DFT results

Within r2SCAN, Ba2Au4Ga3Bi [P-4m2] is found to have a Ba-5d N(EF) per eV per Ba atom of 0.61, an Au-5d N(EF) per eV per Au atom of 0.11, a Ga-4s N(EF) per eV per Ga atom of 0.078, a Ga-4p N(EF) per eV per Ga atom of 0.75, a Bi-6s N(EF) per eV per Bi atom of 0.091 and a Bi-6p N(EF) per eV per Bi atom of 0.33. Within r2SCAN, Sr2Pt4ZnSn3 [P-4m2] is found to have a Sr-4d N(EF) per eV per Sr atom of 0.46, a Pt-5d N(EF) per eV per Pt atom of 0.30, a Zn-3d N(EF) per eV per Zn atom of 0.008, a Sn-5s N(EF) per eV per Sn atom of 0.056 and a Sn-5p N(EF) per eV per Sn atom of 0.60. Within r2SCAN+U, LuNi7O12 [Im-3] is found to have a Lu-5d N(EF) per eV per Lu atom of 0.014, a Lu-4f N(EF) per eV per Lu atom of 0.002, a Ni-3d N(EF) per eV per Ni atom of 0.15 and an O-2p N(EF) per eV per O atom of 0.15. TlBaSrCa2Cu3O9 [Pm] was studied in r2SCAN, where its Tl-6s N(EF) per eV per Tl atom equals 0.008, its Tl-6p N(EF) per eV per Tl atom equals 0.009, its Ba-5d N(EF) per eV per Ba atom equals 0.004, its Sr-4d N(EF) per eV per Sr atom equals 0.007, its Ca-3d N(EF) per eV per Ca atom equals 0.004 and its Cu-3d N(EF) per eV per Cu atom equals 0.38. La2MnAl3 [P63/mmc] was studied in r2SCAN, where its La-5d N(EF) per eV per La atom equals 0.69, its La-4f N(EF) per eV per La atom equals 0.083, its Mn-3d N(EF) per eV per Mn atom equals 0.44 and its Al-3p N(EF) per eV per Al atom equals 0.19. BiIn2TeO8 [Cmmm] was studied in r2SCAN, where its Bi-6s N(EF) per eV per Bi atom equals 0.32, its Bi-6p N(EF) per eV per Bi atom equals 0.011, its In-5s N(EF) per eV per In atom equals 0.007, its In-5p N(EF) per eV per In atom equals 0.013, its Te-5s N(EF) per eV per Te atom equals 0.009 and its Te-5p N(EF) per eV per Te atom equals 0.001. Within r2SCAN, Ca2PdAlO6 [P21/c] is found to have a Ca-3d N(EF) per eV per Ca atom of 0.063, a Pd-4d N(EF) per eV per Pd atom of 1.15, an Al-3p N(EF) per eV per Al atom of 0.008 and an O-2p N(EF) per eV per O atom of 0.67. Within r2SCAN, CeAuGe [P63/mmc] is found to have a Ce-5d N(EF) per eV per Ce atom of 0.34, a Ce-4f N(EF) per eV per Ce atom of 0.11, an Au-5d N(EF) per eV per Au atom of 0.020, a Ge-4s N(EF) per eV per Ge atom of 0.003 and a Ge-4p N(EF) per eV per Ge atom of 0.060. LaNb8O14 [Pbam] was studied in r2SCAN, where its La-5d N(EF) per eV per La atom equals 0.085, its La-4f N(EF) per eV per La atom equals 0.14, its Nb-4d N(EF) per eV per Nb atom equals 0.36 and its O-2p N(EF) per eV per O atom equals 0.038. Within r2SCAN, LaCu3Ru4O12 [Im-3] is found to have a La-5d N(EF) per eV per La atom of 0.068, a La-4f N(EF) per eV per La atom of 0.028, a Cu-3d N(EF) per eV per Cu atom of 0.090, a Ru-4d N(EF) per eV per Ru atom of 1.18 and an O-2p N(EF) per eV per O atom of 0.16. Within r2SCAN, V6PtAu [Pm-3] is found to have a V-3d N(EF) per eV per V atom of 0.96, a Pt-5d N(EF) per eV per Pt atom of 0.26 and an Au-5d N(EF) per eV per Au atom of 0.20. Within r2SCAN, Ca2Pd2In [C2/c] is found to have a Ca-3d N(EF) per eV per Ca atom of 0.18, a Pd-4d N(EF) per eV per Pd atom of 0.10, an In-5s N(EF) per eV per In atom of 0.027 and an In-5p N(EF) per eV per In atom of 0.53. AgAu2Zn [Immm] was studied in r2SCAN, where its Ag-4d N(EF) per eV per Ag atom equals 0.037, its Au-5d N(EF) per eV per Au atom equals 0.091 and its Zn-3d N(EF) per eV per Zn atom equals 0.005. Mg2Pt4Ga3 [Cmce] was studied in r2SCAN, where its Pt-5d N(EF) per eV per Pt atom equals 0.21, its Ga-4s N(EF) per eV per Ga atom equals 0.073 and its Ga-4p N(EF) per eV per Ga atom equals 0.36. Within r2SCAN, AgZn2Ga8 [P-1] is found to have an Ag-4d N(EF) per eV per Ag atom of 0.060, a Zn-3d N(EF) per eV per Zn atom of 0.013, a Ga-4s N(EF) per eV per Ga atom of 0.088 and a Ga-4p N(EF) per eV per Ga atom of 0.29. Sc2CoNi [P4/mmm] was studied in r2SCAN, where its Sc-3d N(EF) per eV per Sc atom equals 0.36, its Co-3d N(EF) per eV per Co atom equals 0.12 and its Ni-3d N(EF) per eV per Ni atom equals 0.24. Within r2SCAN, Zr2Pt9In [P4/mmm] is found to have a Zr-4d N(EF) per eV per Zr atom of 0.082, a Pt-5d N(EF) per eV per Pt atom of 0.40, an In-5s N(EF) per eV per In atom of 0.015 and an In-5p N(EF) per eV per In atom of 0.063. Ni7AlGe2 [I4/mmm] was studied in r2SCAN, where its Ni-3d N(EF) per eV per Ni atom equals 0.44, its Al-3p N(EF) per eV per Al atom equals 0.20, its Ge-4s N(EF) per eV per Ge atom equals 0.046 and its Ge-4p N(EF) per eV per Ge atom equals 0.28. Within r2SCAN, HgMn4PaS8 [R3m] is found to have a Hg-5d N(EF) per eV per Hg atom of 0.027, a Mn-3d N(EF) per eV per Mn atom of 0.33, a Pa-6d N(EF) per eV per Pa atom of 0.13, a Pa-5f N(EF) per eV per Pa atom of 0.18 and a S-3p N(EF) per eV per S atom of 0.30. Within r2SCAN, Y10PdCd3 [P63/mmc] is found to have an Y-4d N(EF) per eV per Y atom of 0.56, a Pd-4d N(EF) per eV per Pd atom of 0.035 and a Cd-4d N(EF) per eV per Cd atom of 0.013. Within r2SCAN, Sc3Rh2Sn [P4/mmm] is found to have a Sc-3d N(EF) per eV per Sc atom of 0.48, a Rh-4d N(EF) per eV per Rh atom of 0.14, a Sn-5s N(EF) per eV per Sn atom of 0.031 and a Sn-5p N(EF) per eV per Sn atom of 0.21. La6Al2O [Fm-3m] was studied in r2SCAN, where its La-5d N(EF) per eV per La atom equals 0.95, its La-4f N(EF) per eV per La atom equals 0.11, its Al-3p N(EF) per eV per Al atom equals 0.25 and its O-2p N(EF) per eV per O atom equals 0.082. Within r2SCAN, Ir2ZnGa2 [P4/mbm] is found to have an Ir-5d N(EF) per eV per Ir atom of 0.35, a Zn-3d N(EF) per eV per Zn atom of 0.007, a Ga-4s N(EF) per eV per Ga atom of 0.018 and a Ga-4p N(EF) per eV per Ga atom of 0.16. Within r2SCAN, CaScAgAu [P4mm] is found to have a Ca-3d N(EF) per eV per Ca atom of 0.58, a Sc-3d N(EF) per eV per Sc atom of 1.00, an Ag-4d N(EF) per eV per Ag atom of 0.049 and an Au-5d N(EF) per eV per Au atom of 0.076.